Calculated properties

Formula & Space group & Case & Method & Vacuum work function [eV] \\
\hline
MgIr4ZnGa2 & P4/mmm & (100) surface, ending in Ir2ZnGa over MgIr2Ga & DFT-r2SCAN & 4.97 \\
AlLa₃O(111) surface & Pm-3m & terminated by O over La₃Al & r2SCAN+rVV10 & 3.50 \\
Bi₃Sr₂(100) surface & Pnna & terminated by Bi over 2 Sr & r2SCAN+rVV10 & 3.62 \\
MnWTa₄(100) surface & P4/mmm & terminated by half a plane of Ta₂W over Ta₂Mn & DFT-r2SCAN & 3.48 \\
Ni₂Sc₃Si₃(100) surface & Cmcm & terminated by Ni2Sc3Si3 over Ni2Sc3Si3 & DFT-r2SCAN & 4.13 \\
PdMgO₃(10-14) surface & R3c & terminated by half a plane of O over O and Mg & DFT-r2SCAN & 6.42 \\
InPd₆V(100) surface & P4/mmm & terminated by VPd₂In over 4 Pd & DFT-r2SCAN & 4.40 \\
ordered Hf₀.₈Ti₀.₂C(100) surface & I4/m & terminated by TiC over HfC & DFT-r2SCAN & 4.17 \\